First-principles data

Within PBEsol, Si: the Si(001) surface with 2 P, 1 Si and 1 H added, structure 8fa70a is found to have an energy from the start of -2.50 eV.